Calculated properties

With r2SCAN on HSE06 geometries, we obtain for a boron atom occupying a gallium lattice site adjacent to a manganese atom occupying a gallium lattice site in Ga1 N1 (charge -1, spin 5/2, about C1 symmetry, nucleus: Ga with 4 N at 1.90 to 1.96 Å, 3.24 Å from the atom with the most spin) a nuclear quadrupole coupling constant (NQCC) of gallium-69 of -12.4 MHz and a ∫(ρ↑ − ρ↓) dV over the atom's Voronoi cell of 0.010 electrons. With r2SCAN+rVV10, we obtain for the etch step (*O)2Si(OH)2 + H2O(g) + H2O(g) → (*O)Si(OH)3 + *OH + H2O(g) (H2O breaking the Si-O back bond, with a second H2O as the proton's relay; once the site has reacted with 1 H2O) on amorphous SiO2 surface bearing 1.4 free OH groups per square nanometer (initial coordination shell of the reacting Si: 4 O at 1.61, 1.63, 1.63 and 1.64 Å, scissile bond 1.61 Å, supercell area 1.45 nm²) (remark: one patch of a glass that a learned potential made; one site of one small amorphous model; the surface is metastable, as it has a lower form) a length of the newly formed Si–O bond in the product of 1.60 Å and a length of the newly formed O–H bond in the product of 0.97 Å. Calculations on the gas-phase ligand exchange Rh(CH2CHCH2)(CO)2 + SiCl(CH3)3 → RhCl(CO)2 + Si(CH2CHCH2)(CH3)3 with CCSD(T)//ωB97X-D3(BJ) (remark: not checked against measurements) yield a ΔH of reaction at 298 K of 144.5 kJ/mol. With LAK on r2SCAN geometries, we obtain for a Ga atom (with a share of the trapped electrons; neighbours O at 1.89, 1.90 and 1.91 Å; nearest metal Zn at 2.59 Å; 1.6 Å from the defect) at an O vacancy with one H 2.5 Å away (charge -1; as H on metal; the missing O was bonded to 1 Ga and 3 Zn; the metals nearest to the vacant site are Ga at 1.6 Å, Zn at 1.6 Å, Zn at 1.7 Å, Zn at 2.5 Å and Ga at 3.2 Å) in amorphous Ga-Zn oxide (Ga:Zn = 1:5) (remark: such values missed their lab check; a learned potential made the glass; metals trap two of the electrons, and in HSE06 such forms are almost never as stable as charge +1) a ⁷¹Ga NMR quadrupolar coupling parameter C_Q of -20.5 MHz and an EFG asymmetry parameter η of 0.52. Calculations on an O atom (bonded to 4 In; 2.98 Å from the defect) at an O vacancy holding one H (charge +1; as H on metal; the missing O was bonded to 4 In; nearest metals In at 2.2 Å, In at 2.4 Å, In at 2.6 Å, In at 2.7 Å and Ga at 2.9 Å) in amorphous In-Ga oxide (In:Ga = 3:1) with r2SCAN (remark: not checked against measurements; a learned potential made the glass; without the cell's charged background, about 0.2 eV higher per unit of positive charge; with the core hole its sign may differ) yield an initial-state O 1s binding energy relative to the average for oxygen in the defect-free film of 0.18 eV and an initial-state ΔBE(O 1s) vs. the same atom without the defect of 0.04 eV. With r2SCAN molecular dynamics, we obtain for the recoil ejection of HfCl from the surface of reconstructed bare monoclinic HfO2(001) with O then replaced by 2 Cl at 2.8 per nm² (collective outward-normal kick to HfCl, 3 Hf-O and 1 Hf-Cl surface bonds, Hf 2.27 Å below the highest atom, 1.06 nm² cell, 0 K) (remark: not checked against measurements; may be off, as the trajectory didn't conserve energy well) an estimated kinetic energy of outward center-of-mass motion of escaped HfCl2O for a recoil of 12.06 eV of 0.44 eV. Calculations on gaseous TaCl2(OH) (name: dichloro(hydroxo)tantalum) with ωB97M-V//ωB97X-D3(BJ) (remark: not checked against measurements; spin-contaminated) yield a VDE of the anion after isomerisation of 1.34 eV. With r2SCAN+rVV10, we obtain for the band of the bend of SiH bonded to three Si (4 modes per cell) at the reacting site after the step B2H6(g) → BH3* + BH3(g) (at two neighbouring top atoms (bare Si and bare Si)) on Si(111) surface with all other sites capped by H (lateral cell size 1.2 nm²) (remark: the product may have lower forms) an intensity-weighted mean harmonic frequency of 620 1/cm and a harmonic vibrational frequency upon H-to-D isotopic substitution of 462 1/cm. Calculations on (110) cleavage of C1 V1 (Fm-3m, no. 225) (cleaved between atomic layers 1.47 Å apart, each surface terminated by both V and C) with r2SCAN (remark: r2SCAN probably overstates the clean faces' magnetism) yield a largest magnetic moment on any atom after rigid separation by 0.8 Å of 0.53 Bohr magnetons, a largest magnetic moment on any atom after rigid separation by 1.05 Å of 0.71 Bohr magnetons, a largest magnetic moment on any atom after rigid separation by 1.4 Å of 0.92 Bohr magnetons, a largest magnetic moment on any atom after rigid separation by 1.9 Å of 1.00 Bohr magnetons, a largest magnetic moment on any atom after rigid separation by 2.6 Å of 1.03 Bohr magnetons and a largest magnetic moment on any atom after rigid separation by 3.6 Å of 1.03 Bohr magnetons. Calculations on C on Si's site next to Mg on Si's site in 4H-SiC (P63mc) (4H polytype, charge 0, spin 1, on the hexagonal site of Si and the quasi-cubic site of Si, about C1 symmetry, nucleus: C with 3 C at 1.42 to 1.56 Å, part of the defect, 2.72 Å from the atom with the most spin) with r2SCAN on HSE06 geometries (remark: the ground state is unsure) yield a ∫(ρ↑ − ρ↓) dV over the atom's Voronoi cell of -0.025 electrons. Calculations on the etch step (*N)2(*NH)SiCl + HF(g) → (*N)(*NH)SiClF + *NH (HF breaking the Si-N back bond (to *N)) on β-Si3N4(0001) surface with 6.0 NH2 groups and 6.0 NH groups per nm² (periodic slab with a lateral area of 1.50 nm²) with rev-vdW-DF2//r2SCAN+rVV10 (remark: r2SCAN+rVV10 missed its lab check on barriers; a higher saddle may lie on the way; the saddle covers only a later part of the step) yield a barrier height ΔE‡ above the adsorbed pre-reaction complex of 1.62 eV and a barrier height relative to the separated reactants of 0.85 eV. Calculations on an O atom (bonded to 3 In and 1 Zn; 2.63 Å from the defect) at an O vacancy holding two H (charge +2; as one H on metal and a hydroxyl; the missing O was bonded to 2 In and 1 Zn; nearest metals Zn at 1.9 Å, In at 2.3 Å, In at 2.5 Å, Zn at 2.7 Å and In at 3.4 Å) in a-In-Zn-O (cation ratio In:Zn = 5:1) with LAK on r2SCAN geometries (remark: such values missed their lab check; a learned potential made the glass) yield a ¹⁷O quadrupole coupling constant (C_Q) of 0.88 MHz. Calculations on HCl* → Cl* + H* on Cl-precovered Rh(211) (5.6 Cl atoms/nm²) (simulation cell of 1.07 nm² in the surface plane) with rev-vdW-DF2 (remark: not checked against measurements) yield a ΔE of reaction with adsorbates at infinite separation of -0.53 eV. With HSE06-D3(BJ)//r2SCAN+rVV10, we obtain for the reaction Zr* + 4 F* + 4 SiCl4(g) → Zr vacancy + ZrCl4(g) + 4 SiFCl3(g) at a top Zr atom (originally bonded to 6 F; already out on the surface, 6.4 Å from its lattice site) on fluorinated monoclinic ZrO2(-111), with 18.0 F per nm² (in a rebuilt form of the surface, 1.33 nm² cell) (remark: r2SCAN+rVV10 missed its lab check on which materials etch; the surface has many rebuilt forms, and lower ones may exist; the surface is metastable, as it has a lower form) an overall reaction energy, normalized per atom removed of 1.28 eV. Calculations on an Sb atom inserted into amorphous Cu50Zr50 (relaxed from the largest voids, site-averaged) with PBEsol on r2SCAN geometries (remark: not checked against measurements; a learned potential made the glass) yield a solution energy relative to bulk Sb of -0.69 eV. Calculations on an H atom (neighbours In at 1.79 Å (which has 4 O), In at 2.06 Å (5 O); nearest O at 2.47 and 2.64 Å) at interstitial H (charge -1; as H on metal; nearest metals In at 1.8 Å, In at 2.1 Å, Ga at 2.7 Å, Ga at 2.8 Å and In at 3.2 Å) in amorphous InGaZnO_x (In/Ga/Zn molar ratio 2/3/1) with LAK on r2SCAN geometries (remark: such values missed their lab check, which had only other elements; a learned potential made the glass; the structure isn't a minimum in HSE06; usually not the lowest form at this charge; includes a lasting rearrangement of the glass) yield a ²H quadrupole coupling constant C_Q of 0.058 MHz and an EFG asymmetry parameter η of 0.32. With r2SCAN molecular dynamics, we obtain for one impact of a neutral 25 eV H atom on bare MgO(100) (incident along the normal, on a line that passes 1.09 Å from O at the top and 1.11 Å from Mg at the top, slab at 0 K, depths below the host's highest atom, negative above it) (remark: one trajectory, not a mean) an E_kin of the slab at 0.1 fs of 0.00 eV, an E_kin of the slab at 1 fs of 0.00 eV, an E_kin of the slab at 1.9 fs of 0.00 eV, an E_kin of the slab at 2.9 fs of 0.00 eV, an E_kin of the slab at 3.8 fs of 0.01 eV and an E_kin of the slab at 4.8 fs of 0.07 eV. Calculations on the reaction HF(g) → F(surface) + 1/2 H2(g) on clean Ag(100) surface after uptake of 24.1 F atoms/nm² (lateral cell area of 1.33 nm²) with rev-vdW-DF2//r2SCAN+rVV10 (remark: r2SCAN+rVV10 missed its lab check; a rebuilt layer, which a real surface needn't reach) yield a mean ΔE_rxn from zero up to this coverage of 0.46 eV. Calculations on S-for-Ni substitution at the NiAl(110)‖w-AlN(000-1) (N-terminated) coincidence interface (A = 0.93 nm² per solute, coincidence lattice of 8:11 surface meshes, azimuthal rotation 12.4°, AlN strained by 3.7% and -2.7%) with PBEsol (remark: the same calculation in r2SCAN missed its lab check; an idealized interface, with no sites tried inside the AlN; the conductor would break within itself first) yield a change in Griffith work of interfacial separation per solute atom (Rice-Wang, negative if embrittling), solute on the NiAl fracture surface of -0.61 eV. Calculations on the band of the bend of CH bonded to two C (mixed with the C-C stretch of CH bonded to two C; antisymmetric deformation of CH3 bonded to C; the highest in wavenumber of 7 such; one mode per cell) at the reacting site after the step O-H* + Hf(MeCp)2Me(OMe) → O-Hf(MeCp)2(OMe)* + CH4 on hydroxylated α-Al2O3(0001), with 15.3 bridging OH per nm² (1.4 nm² cell) with PBEsol (remark: not checked against measurements; the product may have lower forms) yield an infrared intensity per cell for polarization perpendicular to the surface of 5.2 km/mol. Calculations on a ruthenium atom occupying an aluminum lattice site in Al1 N1 (charge -1, spin 1, about C3v symmetry, nucleus: Al with 4 N at 1.85 to 1.92 Å, 2.92 Å from the atom with the most spin, mean of 3 alike) with HSE06 (remark: the ground state is unsure) yield a ∫(ρ↑ − ρ↓) dV over the atom's Voronoi cell of 0.001 electrons. With optB88-vdW//rev-vdW-DF2, we obtain for the reaction SiH3Cl* → SiH2Cl* + H* on Ni/Si-terminated NiSi(111) precovered with 1.9 (Cp) per nm² (1.54 nm² cell) (remark: the same calculation in rev-vdW-DF2 missed its lab check on clean surfaces' barriers; an adsorbed state may be short-lived; the surface itself rearranges) an activation energy from the adsorbed reactant of 0.27 eV. With RPBE//rev-vdW-DF2, we obtain for the surface reaction CH3OH* → CH3* + OH* on Mo(110) precovered with 1.7 PhEt/nm² (1.75 nm² cell, PhEt: ethylbenzene) (remark: the search may have missed a lower arrangement of the layer; the clean surface's cell may differ in width) a transition-state destabilisation relative to the clean surface, both energies referenced to the gas (positive = less stable) of 0.24 eV. Calculations on one HCl molecule in GeSe2 glass (at rest in the lowest-energy site of one cell, centered 3.35 Å from the nearest atom of the pristine glass, shortest contact H–Se 2.35 Å) with r2SCAN+rVV10 (remark: a learned potential made the glass) yield a harmonic vibrational frequency of the guest's highest mode with the glass atoms frozen of 2520 1/cm, a 2nd highest harmonic normal-mode frequency of the gas species with the glass network fixed of 380 1/cm, a 3rd highest harmonic frequency of the guest (host atoms fixed) of 320 1/cm, a 4th highest harmonic frequency of the guest (host atoms fixed) of 100 1/cm, a 5th highest harmonic frequency of the guest (host atoms fixed) of 100 1/cm and a 6th highest harmonic frequency of the guest (host atoms fixed) of 60 1/cm. With a mean-field microkinetic model on optB88-vdW//rev-vdW-DF2 (worse than guessing on published processes), we obtain for thermal ALD of TiSi2 on Si-terminated C49-TiSi2(021) (axes a < c < b) from Ti(CH3)Cl3, then SiH4 (doses: 10 Pa for 2 s then 100 Pa for 10 s, with 5 s purges) (remark: this model missed its lab check; the model has no sink for the precursor's carbon, so any that stays limits growth; no growth of TiSi2, with solid C favoured; that may be false, as this functional puts deposition too far uphill) a net Si growth per cycle at 100 °C of 0.00 atoms/nm², a net Ti growth per cycle at 100 °C of 0.00 atoms/nm², a net Si growth per cycle at 200 °C of 0.00 atoms/nm² and a net Ti growth per cycle at 200 °C of 0.00 atoms/nm². Calculations on the aqueous oxidation of the Ge-Ge bond of Ge(OGeH3)2(GeH3)-GeH3 (a cluster model of germanium under its native oxide) by H2O2 (stepwise oxidative pathway, 1 M etchant, 3 added explicit waters) with ωB97M-V/C-PCM//B3LYP-D4 (remark: this method missed its lab check) yield a reactant-complex free energy at 25 °C, referenced to the free reactants of 32.9 kJ/mol, a ΔGIM relative to the sum of the isolated reactants (adduct intermediate, T = 25 °C) of 92.9 kJ/mol, a free energy of the second transition state (formation of the Ge-O bond with cleavage of the Ge-Ge and O-O bonds) with respect to the isolated reactants at 25 °C of 127.9 kJ/mol and a relative Gibbs energy of the post-reaction complex (25 °C, separated reactants as zero) of -351.8 kJ/mol. Calculations on a beryllium atom occupying an indium lattice site in cubic In2O3 (charge 0, spin 1/2, on the In site with 6 O at a mean 2.19 Å, about C1 symmetry, nucleus: In with 6 O at 2.18 to 2.20 Å, 3.7 Å from the atom with the most spin) with r2SCAN on HSE06 geometries (remark: a lower, rearranged state exists) yield a ¹¹⁵In nuclear quadrupole coupling constant of 142 MHz and a ∫(ρ↑ − ρ↓) dV over the atom's Voronoi cell of -0.002 electrons. Calculations on Ge dangling bond back-bonded to three Ge atoms, plus added F, near the nitrided GeO2/Ge(001) interface (d_int = 0.9 Å (in Ge, from interface #2)) with r2SCAN (remark: one site in one model; one charge is only metastable; a lower structure may be missing; the defect moves or rebonds away from this site; the same calculation in HSE06 missed its lab check) yield a defect level (0/-1) above EV of germanium of 2.35 eV. Calculations on the abstraction reaction MoO2Br2 + GeH3 → MoO2Br + GeH3Br in the gas phase with collision-limit rate theory on PBE0-D3(BJ)//ωB97X-D3(BJ) (remark: not checked against measurements; no saddle was found, and the real rate may be far lower) yield a log10 of the upper-bound bimolecular rate constant in cm³/(molecule·s) at 100 °C (high-pressure limit) of -9.7, a log10 of the upper-bound bimolecular rate constant in cm³/(molecule·s) at 200 °C (high-pressure limit) of -9.6, a log10 of the upper-bound bimolecular rate constant in cm³/(molecule·s) at 300 °C (high-pressure limit) of -9.5 and a log10 of the upper-bound bimolecular rate constant in cm³/(molecule·s) at 400 °C (high-pressure limit) of -9.5. Calculations on a Zn atom (bonded to 4 O; 2.90 Å from the defect) at interstitial H (charge -1; as a hydroxyl; nearest metals Zn at 2.3 Å, Zn at 2.3 Å, Zn at 2.6 Å, In at 2.6 Å and In at 2.6 Å) in a-In-Zn-O (cation ratio In:Zn = 1:5) with r2SCAN (remark: such values missed their lab check; a learned potential made the glass; metals trap two of the electrons, and in HSE06 such forms are almost never as stable as charge +1) yield a QCC C_Q for Zn-67 of -8.4 MHz and an EFG asymmetry parameter η of 0.71. Calculations on Co on B's site in BN (F-43m) (charge -1, spin 3/2, about Td symmetry, nucleus: B with 4 N at 1.50 to 1.58 Å, 2.59 Å from the atom with the most spin, mean of 12 alike) with r2SCAN on HSE06 geometries yield an e²qQ/h for ¹¹B of -0.62 MHz and a ∫(ρ↑ − ρ↓) dV over the atom's Voronoi cell of 0.008 electrons. Calculations on a Ga atom (with a share of the trapped electrons; neighbours O at 1.88, 1.89 and 1.93 Å; nearest metal Ga at 2.56 Å; 1.65 Å from the defect) at an O vacancy (charge 0; the missing O was bonded to 2 Ga and 1 Zn; nearest metals Ga at 1.4 Å, Ga at 1.6 Å, Zn at 2.4 Å, Ga at 3.1 Å and Ga at 3.3 Å) in a-Ga-Zn-O (cation ratio Ga:Zn = 2:1) with HSE06 ΔSCF on r2SCAN geometries (remark: not checked against measurements; a learned potential made the glass) yield a Ga 2p core-level binding energy shift relative to the Ga average in the defect-free film of -0.40 eV.